| formula | case | theory | result |
|---|---|---|---|
| monoanion [SnCl2(OH)]⁻ in water solution | singlet, trigonal-pyramidal structure | B3LYP-D4/C-PCM with no outer waters | d(Sn–Cl) 2.584 angstrom; bond distance between tin and the hydroxyl oxygen 2.096 angstrom |
| [SnCl2(H2O)2](aq) | sawhorse structure, 2S + 1 = 1 | B3LYP-D4/C-PCM with no outer waters | d(Sn–Cl) 2.533 angstrom; Sn–Ow bond distance 2.582 angstrom |